We ran ωB97M-V//ωB97X-D3(BJ) on the product complex of the gas-phase ligand exchange ReCl5 + Al(CH3)3 → Re(CH3)Cl4 + Al(CH3)2Cl (triplet) (remark: not checked against measurements; strong spin-orbit coupling is left out) and found that its enthalpy minus the summed enthalpies of the isolated reactants, all at 298 K is -197.9 kJ mol⁻¹.

We ran r2SCAN+rVV10 on the reaction H(g) + CH3* → CH4(g) (abstraction by a radical) at a surface C atom on diamond(001)-2x1, H-covered except at the site (C-H at a neighbouring site, 1.01 nm² periodic surface cell) (remark: this method missed its lab check on barriers) and found that its activation barrier from the adsorbed state is 1.13 eV, its transition-state energy relative to the separated reactants is 1.10 eV, its barrier for the back reaction of the adsorbed products is 2.13 eV and its effective energy barrier including the desorption step (largest climb from any state to any later state) is 1.13 eV.

We ran r2SCAN+rVV10 on an O atom (in HO2; bonded to H and O, and to In of the surface) of the adsorbed product of the step OH* + H2O2 → OOH* + H2O on hydroxylated bixbyite In2O3(111), with 3.4 bridging OH per nm² (coverage 0.56 per nm²) (remark: the product may have lower forms) and found that its O–H bond length is 0.97 angstrom, its d_O-O is 1.47 angstrom, its O–In bond length to the surface is 2.45 angstrom and its vertical position with respect to the top non-H surface atom prior to adsorption is 0.3 angstrom.

When F diffusion along the Σ17 (530)[001] symmetric tilt grain boundary in bcc W is calculated with DFT (PBEsol) (remark: the same calculation in r2SCAN missed its lab check), the F interstitial migration barrier along [001] is 0.61 eV and the F interstitial migration barrier along [3-50] is 1.66 eV.